Calculated properties

* Al$_3$Ni [Pnma, no. 62], 0.2 at.% Al-rich: RPBE + transition-state theory with r²SCAN vibrations (remark: the same calculation in r2SCAN missed its lab check on diffusion in compounds; leaves out a mechanism that could be faster; a lower path may exist) Arrhenius activation energy at 300 °C of the net-transport (not tracer) diffusivity of Al (along a) 2.20 eV, log10 of the net-transport (not tracer) diffusivity of Al in cm²/s at 100 °C (along a) -29.8, log10 of the net-transport (not tracer) diffusivity of Al in cm²/s at 300 °C (along a) -19.4, log10 of the net-transport (not tracer) diffusivity of Al in cm²/s at 400 °C (along a) -16.6
* ZrAl [Cmcm], stoichiometric crystal: r²SCAN + transition-state theory with r²SCAN vibrations (remark: this method missed its lab check on diffusion in compounds; a lower path may exist) Arrhenius activation energy at 300 °C of the net-transport (not tracer) diffusivity of Al (along b) 4.37 eV, log10 of the net-transport (not tracer) diffusivity of Al in cm²/s at 100 °C (along b) -58.3, log10 of the net-transport (not tracer) diffusivity of Al in cm²/s at 300 °C (along b) -37.7, log10 of the net-transport (not tracer) diffusivity of Al in cm²/s at 400 °C (along b) -32.0, prefactor of the net-transport (not tracer) diffusivity of Al (along b) 5 cm²/s, activation volume of the net-transport (not tracer) diffusivity of Al (along b) 0.23 atomic volumes
* Al$_5$Mo [R-3c, no. 167], 0.2 at.% Al-rich: r²SCAN + transition-state theory with r²SCAN vibrations (remark: this method missed its lab check on diffusion in compounds; a lower path may exist) Arrhenius activation energy at 300 °C of the net-transport (not tracer) diffusivity of Al (along c) 1.84 eV, log10 of the net-transport (not tracer) diffusivity of Al in cm²/s at 100 °C (along c) -26.1, log10 of the net-transport (not tracer) diffusivity of Al in cm²/s at 300 °C (along c) -17.4, log10 of the net-transport (not tracer) diffusivity of Al in cm²/s at 400 °C (along c) -15.0, prefactor of the net-transport (not tracer) diffusivity of Al (along c) 0.05 cm²/s, activation volume of the net-transport (not tracer) diffusivity of Al (along c) 0.97 atomic volumes
* Cu$_2$Al$_3$ [P-3m1, no. 164], 0.2 at.% Al-rich: r²SCAN + transition-state theory with r²SCAN vibrations (remark: this method missed its lab check on diffusion in compounds; a lower path may exist) Arrhenius activation energy at 300 °C of the net-transport (not tracer) diffusivity of Al (in the basal plane) 1.39 eV, log10 of the net-transport (not tracer) diffusivity of Al in cm²/s at 100 °C (in the basal plane) -20.2, log10 of the net-transport (not tracer) diffusivity of Al in cm²/s at 300 °C (in the basal plane) -13.4, log10 of the net-transport (not tracer) diffusivity of Al in cm²/s at 400 °C (in the basal plane) -11.6, prefactor of the net-transport (not tracer) diffusivity of Al (in the basal plane) 0.07 cm²/s, activation volume of the net-transport (not tracer) diffusivity of Al (in the basal plane) 1.03 atomic volumes
* Ni$_5$Al$_3$ [Cmmm, no. 65], exact stoichiometry, axes chosen so that b > a: RPBE + transition-state theory with r²SCAN vibrations (remark: the same calculation in r2SCAN missed its lab check on diffusion in compounds; a lower path may exist) Arrhenius activation energy at 300 °C of the net-transport (not tracer) diffusivity of Al (along a) 3.29 eV, log10 of the net-transport (not tracer) diffusivity of Al in cm²/s at 100 °C (along a) -44.8, log10 of the net-transport (not tracer) diffusivity of Al in cm²/s at 300 °C (along a) -29.3, log10 of the net-transport (not tracer) diffusivity of Al in cm²/s at 400 °C (along a) -25.0
* Al$_3$Zr (zirconium trialuminide) [I4/mmm, no. 139], Al-rich by 0.2 at.%, D0_23 phase: PBEsol + transition-state theory with r²SCAN vibrations (remark: the same calculation in r2SCAN missed its lab check on diffusion in compounds; a lower path may exist) Arrhenius activation energy at 300 °C of the net-transport (not tracer) diffusivity of Al (along c) 3.23 eV, log10 of the net-transport (not tracer) diffusivity of Al in cm²/s at 100 °C (along c) -43.7, log10 of the net-transport (not tracer) diffusivity of Al in cm²/s at 300 °C (along c) -28.5, log10 of the net-transport (not tracer) diffusivity of Al in cm²/s at 400 °C (along c) -24.3
* Zr3Al [Pm-3m], 0.2 at.% excess Zr: RPBE + transition-state theory with r²SCAN vibrations (remark: the same calculation in r2SCAN missed its lab check on diffusion in compounds; leaves out a mechanism that could be faster; a lower path may exist) Arrhenius activation energy at 300 °C of the net-transport (not tracer) diffusivity of Al 3.66 eV, log10 of the net-transport (not tracer) diffusivity of Al in cm²/s at 100 °C -50.4, log10 of the net-transport (not tracer) diffusivity of Al in cm²/s at 300 °C -33.5, log10 of the net-transport (not tracer) diffusivity of Al in cm²/s at 400 °C -28.5
* Al$_3$Y [P6$_3$/mmc, no. 194], 0.2 at.% Y-rich: r²SCAN + transition-state theory with r²SCAN vibrations (remark: this method missed its lab check on diffusion in compounds; a lower path may exist) Arrhenius activation energy at 300 °C of the net-transport (not tracer) diffusivity of Al (in the basal plane) 2.55 eV, log10 of the net-transport (not tracer) diffusivity of Al in cm²/s at 100 °C (in the basal plane) -37.1, log10 of the net-transport (not tracer) diffusivity of Al in cm²/s at 300 °C (in the basal plane) -25.0, log10 of the net-transport (not tracer) diffusivity of Al in cm²/s at 400 °C (in the basal plane) -21.7, prefactor of the net-transport (not tracer) diffusivity of Al (in the basal plane) 0.002 cm²/s, activation volume of the net-transport (not tracer) diffusivity of Al (in the basal plane) 0.49 atomic volumes
* CuAl [C2/m, no. 12], Cu excess of 0.2 at.%, monoclinic cell setting with β = 125°: PBEsol + transition-state theory with r²SCAN vibrations (remark: the same calculation in r2SCAN missed its lab check on diffusion in compounds; leaves out a mechanism that could be faster; a lower path may exist) Arrhenius activation energy at 300 °C of the net-transport (not tracer) diffusivity of Al (along b) 1.53 eV, log10 of the net-transport (not tracer) diffusivity of Al in cm²/s at 100 °C (along b) -23.3, log10 of the net-transport (not tracer) diffusivity of Al in cm²/s at 300 °C (along b) -16.1, log10 of the net-transport (not tracer) diffusivity of Al in cm²/s at 400 °C (along b) -14.1
* Ni$_2$Al$_3$ [P-3m1, no. 164], 0.2 at.% Al-rich: r²SCAN + transition-state theory with r²SCAN vibrations (remark: this method missed its lab check on diffusion in compounds; leaves out a mechanism that could be faster; a lower path may exist) Arrhenius activation energy at 300 °C of the net-transport (not tracer) diffusivity of Al (along c) 3.00 eV, log10 of the net-transport (not tracer) diffusivity of Al in cm²/s at 100 °C (along c) -45.4, log10 of the net-transport (not tracer) diffusivity of Al in cm²/s at 300 °C (along c) -31.2, log10 of the net-transport (not tracer) diffusivity of Al in cm²/s at 400 °C (along c) -27.3, prefactor of the net-transport (not tracer) diffusivity of Al (along c) 1e-05 cm²/s, activation volume of the net-transport (not tracer) diffusivity of Al (along c) 0.78 atomic volumes
* AuAl$_2$ (purple plague) [Fm-3m, no. 225], 0.2 at.% Al-rich: PBEsol + transition-state theory with r²SCAN vibrations (remark: the same calculation in r2SCAN missed its lab check on diffusion in compounds; a lower path may exist) Arrhenius activation energy at 300 °C of the net-transport (not tracer) diffusivity of Al 1.94 eV, log10 of the net-transport (not tracer) diffusivity of Al in cm²/s at 100 °C -28.5, log10 of the net-transport (not tracer) diffusivity of Al in cm²/s at 300 °C -19.4, log10 of the net-transport (not tracer) diffusivity of Al in cm²/s at 400 °C -16.9
* Pd$_2$Al$_3$ [P-3m1, no. 164], 0.2 at.% Al-rich: RPBE + transition-state theory with r²SCAN vibrations (remark: the same calculation in r2SCAN missed its lab check on diffusion in compounds; a lower path may exist) Arrhenius activation energy at 300 °C of the net-transport (not tracer) diffusivity of Al (along c) 0.75 eV, log10 of the net-transport (not tracer) diffusivity of Al in cm²/s at 100 °C (along c) -12.5, log10 of the net-transport (not tracer) diffusivity of Al in cm²/s at 300 °C (along c) -8.9, log10 of the net-transport (not tracer) diffusivity of Al in cm²/s at 400 °C (along c) -8.0